compound & system & theory & remark & ΔEB(Zn 1s, initial state) with respect to the pristine-film Zn average [eV] & initial-state Zn 1s core-level shift (CLS) from the same atom's binding energy in the pristine structure [eV] \\
\hline
a-GaZnO (Ga:Zn = 1:5) & Zn atom (bonded to 4 O; 2.31 Å from the defect) at an O vacancy holding two H (charge +2; as one H on metal and a hydroxyl; the missing O was bonded to 4 Zn; nearest metals Zn at 1.9 Å, Zn at 2.0 Å, Zn at 2.4 Å, Zn at 2.7 Å and Zn at 3.5 Å) & DFT (r2SCAN) & not checked against measurements; a learned potential made the glass; without the cell's charged background, about 0.2 eV higher per unit of positive charge; with the core hole its sign may differ & -0.33 & 0.21 \\
amorphous Ga-Zn oxide (Ga:Zn = 1:1) & Zn atom (bonded to 4 O; 3.46 Å from the defect) at an O vacancy (charge 0; the missing O was bonded to 2 Ga and 1 Zn; nearest metals Ga at 1.2 Å, Ga at 1.6 Å, Zn at 2.1 Å, Zn at 2.8 Å and Ga at 3.2 Å) & DFT (r2SCAN) & not checked against measurements; a learned potential made the glass; with the core hole its sign may differ & 0.10 & -0.15 \\
amorphous In-Ga-Zn oxide (In:Ga:Zn = 2:1:3) & Zn atom (neighbours O at 1.87, 1.94, 1.97 and 2.03 Å; nearest metal Zn at 2.77 Å; 3.44 Å from the defect) at an O vacancy (charge +2; the missing O was bonded to 1 In and 3 Zn; nearest metals Zn at 1.9 Å, Zn at 2.1 Å, In at 2.5 Å, Zn at 2.6 Å and Zn at 3.1 Å) & DFT (r2SCAN) & not checked against measurements; a learned potential made the glass; without the cell's charged background, about 0.2 eV higher per unit of positive charge; with the core hole its sign may differ & -0.30 & -0.59 \\
amorphous In-Zn oxide (In:Zn = 1:5) & Zn atom (bonded to 4 O; 3.85 Å from the defect) at an O vacancy with one H 2.2 Å away (charge -1; as H on metal; the missing O was bonded to 4 Zn; the metals nearest to the vacant site are Zn at 1.6 Å, Zn at 1.6 Å, Zn at 1.9 Å, Zn at 2.3 Å and Zn at 3.4 Å) & DFT (r2SCAN) & not checked against measurements; a learned potential made the glass; it may ionize in a larger cell; metals trap two of the electrons, and in HSE06 such forms are almost never as stable as charge +1; without the cell's charged background, about 0.2 eV higher per unit of positive charge; with the core hole its sign may differ & -0.19 & -0.10 \\
InGaZnO4 (amorphous) & Zn atom (bonded to 4 O; 2.84 Å from the defect) at an O vacancy holding one H (charge -1; as H on metal; the missing O was bonded to 1 In, 1 Ga and 1 Zn; nearest metals Zn at 1.7 Å, In at 1.9 Å, Ga at 2.3 Å, Ga at 2.6 Å and Ga at 3.1 Å) & DFT (r2SCAN) & not checked against measurements; a learned potential made the glass; it may ionize in a larger cell; metals trap two of the electrons, and in HSE06 such forms are almost never as stable as charge +1; without the cell's charged background, about 0.2 eV higher per unit of positive charge; with the core hole its sign may differ & -0.21 & 0.29 \\
a-InZnO (In:Zn = 1:3) & Zn atom (bonded to 4 O; 3.51 Å from the defect) at an O vacancy holding two H (charge 0; as two H on metals; the missing O was bonded to 3 In and 1 Zn; nearest metals In at 1.7 Å, Zn at 2.3 Å, In at 2.4 Å, In at 2.7 Å and In at 3.6 Å) & DFT (r2SCAN) & not checked against measurements; a learned potential made the glass; with the core hole its sign may differ & -0.22 & -0.26 \\
In-Ga-Zn oxide (amorphous, 1:3:6 metal atomic ratio) & Zn atom (bonded to 5 O; 3.91 Å from the defect) at an O vacancy with one H 4.0 Å away (charge -1; as H on metal; the missing O was bonded to 2 Ga and 2 Zn; the metals nearest to the vacant site are Ga at 1.3 Å, Zn at 1.8 Å, Zn at 2.0 Å, Zn at 3.1 Å and Ga at 3.6 Å) & DFT (r2SCAN) & not checked against measurements; a learned potential made the glass; metals trap two of the electrons, and in HSE06 such forms are almost never as stable as charge +1; includes a lasting rearrangement of the glass; without the cell's charged background, about 0.2 eV higher per unit of positive charge; with the core hole its sign may differ & -0.13 & -0.08 \\
amorphous In-Ga-Zn oxide (In:Ga:Zn = 2:3:1) & Zn atom (bonded to 4 O; 2.65 Å from the defect) at interstitial H (charge -1; as a hydroxyl; nearest metals Zn at 2.3 Å, Zn at 2.4 Å, Ga at 2.5 Å, Ga at 2.6 Å and Zn at 2.7 Å) & DFT (r2SCAN) & not checked against measurements; a learned potential made the glass; metals trap two of the electrons, and in HSE06 such forms are almost never as stable as charge +1; without the cell's charged background, about 0.2 eV higher per unit of positive charge; with the core hole its sign may differ & 0.00 & 0.00 \\
In-Ga-Zn oxide (amorphous, 1:1:4 metal atomic ratio) & Zn atom (bonded to 3 O; to 4 O without the defect; 1.65 Å from the defect) at an O vacancy (charge 0; the missing O was bonded to 1 In and 3 Zn; nearest metals Zn at 1.5 Å, Zn at 1.6 Å, Zn at 1.6 Å, In at 2.4 Å and Zn at 3.6 Å) & DFT (r2SCAN) & not checked against measurements; a learned potential made the glass; with the core hole its sign may differ & 0.64 & 1.00 \\
amorphous In-Zn oxide (In:Zn = 1:1) & Zn atom (bonded to 3 O; to 4 O without the defect; 2.35 Å from the defect) at an O vacancy (charge 0; the missing O was bonded to 1 In and 3 Zn; nearest metals In at 1.9 Å, Zn at 2.0 Å, Zn at 2.3 Å, Zn at 2.4 Å and In at 2.9 Å) & DFT (r2SCAN) & not checked against measurements; a learned potential made the glass; it may ionize in a larger cell; with the core hole its sign may differ & 0.90 & 0.68 \\
amorphous In-Zn oxide (In:Zn = 5:1) & Zn atom (bonded to 3 O; to 4 O without the defect; 1.87 Å from the defect) at an O vacancy (charge 0; the missing O was bonded to 2 In and 2 Zn; nearest metals In at 1.6 Å, Zn at 1.9 Å, In at 2.2 Å, Zn at 2.7 Å and In at 3.8 Å) & DFT (r2SCAN) & not checked against measurements; a learned potential made the glass; it may ionize in a larger cell; with the core hole its sign may differ & 0.82 & 0.83 \\
In-Ga-Zn oxide (amorphous, 1:2:1 metal atomic ratio) & Zn atom (bonded to 5 O; 3.26 Å from the defect) at an O vacancy (charge +2; the missing O was bonded to 1 In, 1 Ga and 1 Zn; nearest metals Zn at 2.5 Å, In at 2.8 Å, Ga at 2.9 Å, Ga at 3.2 Å and Zn at 3.3 Å) & DFT (r2SCAN) & not checked against measurements; a learned potential made the glass; without the cell's charged background, about 0.2 eV higher per unit of positive charge; with the core hole its sign may differ & 0.43 & 0.08 \\
In-Ga-Zn oxide (amorphous, 2:1:2 metal atomic ratio) & Zn atom (bonded to 4 O; 3.90 Å from the defect) at an O vacancy holding one H (charge +1; as H on metal; the missing O was bonded to 1 In and 3 Zn; nearest metals Zn at 1.9 Å, Zn at 2.3 Å, Zn at 2.5 Å, In at 2.8 Å and Zn at 3.8 Å) & DFT (r2SCAN) & not checked against measurements; a learned potential made the glass; without the cell's charged background, about 0.2 eV higher per unit of positive charge; with the core hole its sign may differ & 0.20 & -0.04 \\
amorphous In-Ga-Zn oxide (In:Ga:Zn = 3:1:1) & Zn atom (bonded to 4 O; 3.64 Å from the defect) at an O vacancy with one H 2.8 Å away (charge -1; as H on metal; the missing O was bonded to 3 In; the metals nearest to the vacant site are In at 1.6 Å, In at 1.8 Å, In at 2.3 Å, In at 3.2 Å and Ga at 3.6 Å) & DFT (r2SCAN) & not checked against measurements; a learned potential made the glass; it may ionize in a larger cell; metals trap two of the electrons, and in HSE06 such forms are almost never as stable as charge +1; without the cell's charged background, about 0.2 eV higher per unit of positive charge; with the core hole its sign may differ & 0.21 & -0.06 \\
amorphous In-Ga-Zn oxide (In:Ga:Zn = 1:3:2) & Zn atom (bonded to 4 O; to 5 O without the defect; 2.53 Å from the defect) at an O vacancy (charge +2; the missing O was bonded to 1 In, 1 Ga and 2 Zn; nearest metals Ga at 2.0 Å, Zn at 2.1 Å, Zn at 2.5 Å, In at 2.7 Å and Ga at 3.5 Å) & DFT (r2SCAN) & not checked against measurements; a learned potential made the glass; includes a lasting rearrangement of the glass; without the cell's charged background, about 0.2 eV higher per unit of positive charge; with the core hole its sign may differ & 0.59 & 0.79 \\
In-Ga-Zn oxide (amorphous, 5:1:6 metal atomic ratio) & Zn atom (bonded to 3 O and 1 H; to 4 O without the defect; 1.74 Å from the defect) at an O vacancy holding two H (charge +2; as one H on metal and a hydroxyl; the missing O was bonded to 1 In and 2 Zn; nearest metals Zn at 1.9 Å, Zn at 2.0 Å, In at 2.2 Å, Zn at 2.7 Å and Zn at 3.1 Å) & DFT (r2SCAN) & not checked against measurements; a learned potential made the glass; without the cell's charged background, about 0.2 eV higher per unit of positive charge; with the core hole its sign may differ & 0.66 & 0.57 \\